Calculated properties

DFT (LDA) gives substitutional Mn on the Ni site at the Σ5(210)[001] symmetric tilt grain boundary of CsCl-type NiAl (1.36 solutes per nm² of boundary) a μ(Mn solute) of 2.80 μ_B.